Simulation summary

| crystal | symmetry | functional | remark | formation energy from the elements [eV per atom] |
|---|---|---|---|---|
| Ag3PdAu2Sn8 | Pm | HSE06 | doubtful: it includes the strain energy of another functional's geometry | -0.08 |